Simulation summary

c-In₂O₃, Rh_{In}, on the In site with 6 O neighbours at a mean 2.18 Å, net spin 1 μB at charge +1 and 0 μB at charge 0 | HISS (remark: the host also self-traps holes; such barriers missed their lab check, and real ones can be far lower) | classical capture barrier from the configuration-coordinate curves (hole capture at charge 0): 0.33 eV | Marcus capture barrier (hole capture at charge 0): 0.26 eV
alpha-Al₂O₃ (space group R3̄c, no. 167), nearest-neighbor Hᵢ–F_{O} pair, net spin 0 μB at charge +2 and 1 μB at charge +1, in a metastable form at charge +2 | DD-r2SCAN (remark: one charge is never the lowest (negative U); the pair isn't bound at some charges; one vibration describes it poorly; from an extrapolated curve; such barriers missed their lab check, and real ones can be far lower) | classical capture barrier from the configuration-coordinate curves (electron capture at charge +2): 0.14 eV | Marcus capture barrier (electron capture at charge +2): 0.09 eV
cubic Y₂O₃, N_{O}, net spin 1 μB at charge +2 and 0 μB at charge +1 | DD-r2SCAN (remark: one charge is never the lowest (negative U); the spin is unsure; the host also self-traps holes; such barriers missed their lab check, and real ones can be far lower) | classical capture barrier from the configuration-coordinate curves (hole capture at charge +1): 0.38 eV | Marcus capture barrier (hole capture at charge +1): 0.38 eV
wurtzite ZnO (space group P63mc), N on O's site next to a vacancy of Zn, net spin 2 μB at charge +1 and 1 μB at charge 0, in a metastable form at charge +1 | DFT (r2SCAN) (remark: one charge is never the lowest (negative U); from an extrapolated curve; such barriers missed their lab check, and real ones can be far lower) | classical capture barrier from the configuration-coordinate curves (electron capture at charge +1): 0.17 eV | Marcus capture barrier (electron capture at charge +1): 0.14 eV | Marcus capture barrier (hole capture at charge 0): 0.01 eV
diamond-cubic Ge, nearest-neighbor C_{Ge}–As_{Ge} pair, net spin 0 μB at charge +1 and 1 μB at charge 0 | hybrid DFT (HSE06) (remark: a lower electronic state was found; the pair isn't bound at some charges; such barriers missed their lab check, and real ones can be far lower) | classical capture barrier from the configuration-coordinate curves (hole capture at charge 0): 0.05 eV
hexagonal La₂O₃, C_{O}, net spin 0 μB at charge +4 and 1 μB at charge +3, in a metastable form at charge +3 | HISS (remark: it has rearranged away from the named sites; one charge is never the lowest (negative U); from an extrapolated curve; such barriers missed their lab check, and real ones can be far lower) | classical capture barrier from the configuration-coordinate curves (electron capture at charge +4): 0.14 eV
m-ZrO₂, As_{Zr}, net spin 1 μB at charge 0 and 0 μB at charge -1 | DFT (r2SCAN) (remark: one charge is never the lowest (negative U); the host also self-traps holes; from an extrapolated curve; such barriers missed their lab check, and real ones can be far lower) | classical capture barrier from the configuration-coordinate curves (hole capture at charge -1): 0.05 eV
monoclinic Ga₂O₃, nearest-neighbor V_{Ga}–Zr_{Ga} pair, on the Ga site with 4 O neighbours at a mean 1.84 Å and the Ga site with 6 O neighbours at a mean 2.00 Å, net spin 1 μB at charge -1 and 0 μB at charge -2, in a metastable form at charge -1 and -2 | hybrid DFT (HSE06) (remark: one charge is never the lowest (negative U); the host also self-traps holes; from an extrapolated curve; such barriers missed their lab check, and real ones can be far lower) | classical capture barrier from the configuration-coordinate curves (hole capture at charge -2): 0.19 eV
4H-SiC, nearest-neighbor Cl_{C}–As_{Si} pair, on the hexagonal site of C and the hexagonal site of Si, net spin 1 μB at charge +1 and 0 μB at charge 0 | hybrid DFT (HSE06) (remark: depends on the cell's size; such barriers missed their lab check, and real ones can be far lower) | classical capture barrier from the configuration-coordinate curves (electron capture at charge +1): 0.12 eV | Marcus capture barrier (electron capture at charge +1): 0.02 eV
monoclinic HfO₂ (space group P2₁/c, no. 14), nearest-neighbor Si_{Hf}–C_{O} pair, on the O site with 3 Hf neighbours at a mean 2.08 Å, net spin 1 μB at charge +3 and 0 μB at charge +2 | DFT (r2SCAN) (remark: it has rearranged away from the named sites; the host also self-traps holes; such barriers missed their lab check, and real ones can be far lower) | classical capture barrier from the configuration-coordinate curves (hole capture at charge +2): 0.05 eV | Marcus capture barrier (hole capture at charge +2): 0.06 eV
InGaZnO₄ (space group P2/m, no. 10), nearest-neighbor V_{Zn}–Ga_{Zn} pair, with its cations ordered, net spin 1 μB at charge 0 and 0 μB at charge -1 | DFT (r2SCAN) (remark: one charge is never the lowest (negative U); such barriers missed their lab check, and real ones can be far lower) | classical capture barrier from the configuration-coordinate curves (electron capture at charge 0): 0.55 eV
zinc blende ZnS (space group F4̄3m, no. 216), Hᵢ, net spin 0 μB at charge +1 and 1 μB at charge 0 | DD-r2SCAN (remark: a lower electronic state was found; one charge is never the lowest (negative U); one vibration describes it poorly; such barriers missed their lab check, and real ones can be far lower) | classical capture barrier from the configuration-coordinate curves (hole capture at charge 0): 0.10 eV
hexagonal GaN, nearest-neighbor Ca_{Ga}–Be_{Ga} pair, net spin 1 μB at charge +1 and 0 μB at charge 0 | HISS (remark: the carrier changes its orbital on the way; such barriers missed their lab check, and real ones can be far lower) | classical capture barrier from the configuration-coordinate curves (electron capture at charge +1): 1.09 eV | Marcus capture barrier (electron capture at charge +1): 0.93 eV | Marcus capture barrier (hole capture at charge 0): 0.03 eV
alpha-quartz SiO2 (space group P3221), C on O's site next to P on Si's site, net spin 1 μB at charge 0 and 0 μB at charge -1 | HISS (remark: such barriers missed their lab check, and real ones can be far lower) | classical capture barrier from the configuration-coordinate curves (electron capture at charge 0): 0.66 eV | Marcus capture barrier (electron capture at charge 0): 0.62 eV
anatase TiO₂, N_{O}, net spin 1 μB at charge +2 and 0 μB at charge +1, in a metastable form at charge +1 | DFT (r2SCAN) (remark: one charge is never the lowest (negative U); it has rearranged away from the named sites; a lower electronic state was found; one vibration describes it poorly; such barriers missed their lab check, and real ones can be far lower) | classical capture barrier from the configuration-coordinate curves (electron capture at charge +2): 0.13 eV | Marcus capture barrier (electron capture at charge +2): 0.09 eV
β-Si₃N₄ (space group P6₃/m, no. 176), nearest-neighbor Hf_{Si}–Ge_{Si} pair, net spin 0 μB at charge 0 and 1 μB at charge -1 | HISS (remark: one charge is never the lowest (negative U); the pair isn't bound at some charges; such barriers missed their lab check, and real ones can be far lower) | classical capture barrier from the configuration-coordinate curves (electron capture at charge 0): 0.08 eV | Marcus capture barrier (electron capture at charge 0): 0.02 eV